Ba2YInTe5 (Cmc21) / r2SCAN / formation energy: -1.58 eV per atom
trigonal FeTi₅Nb₁₈O₃₆ (P3) / r²SCAN+U / bulk modulus: 163 GPa
tetragonal Al₂GeS (I-42d) / HSE06+D3 / computed least direct gap: 2.10 eV / computed band gap with spin-orbit coupling: 1.68 eV / density: 3.11 g/cm³ / energy above competing phases: 81 meV/atom
Zr2TiN (C2221) / r2SCAN / mean surface energy of the equilibrium shape: 2.03 J/m² / share of the equilibrium shape on its main form of face: 36.8 % / flatness of the equilibrium shape: 1.03 / elongation of the equilibrium shape: 1.09 / sphericity of the equilibrium shape: 0.96 / formation energy of a 5 nm particle: -0.748 eV per atom
tetragonal HgCd₃Se₄ (P-4m2) / r²SCAN+rVV10 / net magnetic moment: 0.00 μB per atom
tetragonal HoMn₂Ge₂ (I4/mmm) / r2SCAN (remark: 4f moments left out) / net magnetic moment: 0.00 μB per atom
orthorhombic La₃Sn₄ (Cmcm) / r2SCAN / volume: 31.3 Å³ per atom
cubic CaCd₁₅Se₁₆ (Im-3m) / B3LYP / net magnetic moment: 0.00 μB per atom
tetragonal InS (I4/mmm) / r²SCAN+rVV10, for its lowest face / surface energy: 0.45 J/m² / ionisation energy of the face: 4.87 eV
trigonal In₂GeSe₂ (P-3m1) / r²SCAN+rVV10 / shear modulus: 18 GPa / Young's modulus: 45 GPa
tetragonal Fe₆GeSi (P4/mmm), (1 1 2) surface / RPBE (remark: relaxed again to a c axis 8% shorter than its try's) / adsorption energy of O by RPBE: -0.639 eV
triclinic Ga₇WSi₈O₂₈ (P1) / r2SCAN / volume: 11.0 Å³ per atom
scheelite-type YVO₄, Pd substitutional on Y (Pd_Y) / r²SCAN, against HSE06's band edges / defect's donor level, below the conduction-band bottom: 2.83 eV / defect's acceptor level, above the valence-band top: 1.82 eV / defect's deepest level, from the nearer band edge: 1.82 eV
half-Heusler YNiBi, (1 0 0) surface, without spin polarization / r²SCAN+rVV10 / surface energy: 1.40 J/m²
Sc3ZnGa2 (P-3m1) / r2SCAN / density: 5.08 g/cm³ / energy above competing phases: 22 meV/atom / cohesive energy: 3.79 eV/atom / states at Fermi level: 0.52 per eV per atom
tetragonal Mg₂MnPd₆ (P4₂/mnm) / r2SCAN (remark: the magnetic order is undecided) / largest atomic moment: 4.05 μB / magnetisation: 0.39 T / size of the spin polarisation at Fermi level: 7 % / lead of parallel spins over the best other order: 2 meV per magnetic atom
rhombohedral ZnSnBiAs (R3m), (11-20) surface / r²SCAN+rVV10 / surface energy: 0.51 J/m²
Bi2FeO6 (P321) / r²SCAN+U / volume: 12.9 Å³ per atom
cubic Ca₆SnO₈ (Fm-3m), neutral vacant Ca site (Va_Ca), Ca-rich growth conditions / r2SCAN / formation energy: 9.60 eV
monoclinic AgPbCuTe₃ (P2₁/m) / r²SCAN+rVV10 / formation energy: -0.12 eV per atom
orthorhombic MgGeN₂ (Pna2₁) / a search for surface states (r²SCAN+rVV10) (remark: may differ on a face or cut of like energy) / computed reach of empty surface states into the gap: 0.33 eV / computed reach of filled surface states into the gap: 0.26 eV / computed part of the gap that surface states fill: 0.59 eV
La5Bi3 (P63/mcm) / r²SCAN+rVV10 / bulk modulus: 55 GPa
berlinite (AlPO4) (P3121), (01-12) surface / r²SCAN+rVV10 / semilocal electron affinity: 1.71 eV / semilocal ionisation energy: 8.24 eV
YCu4Zn2 (I4/mmm) / PBEsol / shear modulus: 43 GPa / Young's modulus: 116 GPa